Calculated properties

WMo7 (P2/m), +2.4% biaxial strain in the (100) plane | EAM (force field) | E(ε) − E(0): 24.89 meV per atom | average in-plane stress (tensile positive): 10.37 GPa